Formula	Space group	System	Method	Remark	Isotropic ⁴⁷Ti hyperfine coupling a [MHz]
monoclinic zirconium(IV) oxide	#14	vacancy–Ti complex (Va_O–Ti_Zr), charge +1, spin 1/2, on the O site with 3 Zr at a mean 2.09 Å, about C1 symmetry, nucleus: Ti with 6 O at 1.95 to 2.33 Å, part of the defect and with the most spin	r²SCAN on HSE06 geometries	transition-metal guests' couplings missed their lab check; much of the isotropic part may be the PAW potential's error; the orbital term is left out, and may be large; in a test radical the isotropic part was over 25% off the all-electron value	-0.67